First-principles data

With PBE+D3(BJ), we obtain for a freestanding sheet of BiInSe3 (bismuth indium selenide) in C2/m, monoclinic (layer count 2) a cleaving energy of 0.38 J/m^2. Calculations on a freestanding sheet of 4H-tin disulfide in P6_3mc, hexagonal (1L) with PBE+D3(BJ) yield a cleaving energy of 0.32 J/m^2. Calculations on a sheet of beta-GaSe in P63/mmc (4 layers) with PET-OMAD-S+D3(BJ) (machine-learned potential) yield a cleaving energy of 0.49 J/m^2. Calculations on a freestanding sheet of InSb3Se2Te4 in Pm, monoclinic (1L) with PET-OMat-S+D3(BJ) (machine-learned potential) yield a cleaving energy of 0.43 J/m^2. Calculations on a freestanding sheet of As2Si3O9 in P6_3/m, hexagonal (1L) with PBE+D3(BJ) yield a cleaving energy of 0.44 J/m^2. With PBE+D3(BJ), we obtain for a freestanding sheet of ordered MoS0.5Se1.5 in C2/m, monoclinic (layer count 2) a cleaving energy of 0.59 J/m^2. Calculations on a sheet of HfZrS4 in P2/m (1 layer) with PET-OMat-S+D3(BJ) (machine-learned potential) yield a cleaving energy of 0.41 J/m^2. Calculations on a sheet of Sb2Te3 in Pnma (2 layers) with revPBE+D3(BJ) yield a cleaving energy of 0.88 J/m^2. With PBE+D3(BJ), we obtain for a sheet of In2TeSe in R3m (2 layers) a cleaving energy of 0.33 J/m^2. With r2SCAN+D3(BJ), we obtain for a sheet of InGaSSe in Cm (2 layers) a cleaving energy of 0.26 J/m^2. Calculations on a freestanding sheet of BiSbTe3 in C2/m, monoclinic (1L) with PBE+D3(BJ) yield a cleaving energy of 0.45 J/m^2. Calculations on a freestanding sheet of Hf3S4Se2 in Cm, monoclinic (layer count 2) with PET-OMAD-S+D3(BJ) (machine-learned potential) yield a cleaving energy of 0.71 J/m^2. With PBE+D3(BJ), we obtain for a freestanding sheet of Zn2PI in R3m, rhombohedral (layer count 2) a cleaving energy of 0.33 J/m^2. With rVV10, we obtain for a freestanding sheet of lead(II) oxide (PbO) in P4/nmm, tetragonal (layer count 4) a cleaving energy of 0.46 J/m^2. Calculations on a freestanding sheet of tetradymite-type Sb2SeTe2 in R-3m, rhombohedral (layer count 3) with PBE+D3(BJ) yield a cleaving energy of 0.47 J/m^2. Calculations on a freestanding sheet of ordered SnS1.5Se0.5 in Pmn2_1, orthorhombic (layer count 2) with PET-OMat-S+D3(BJ) (machine-learned potential) yield a cleaving energy of 0.34 J/m^2.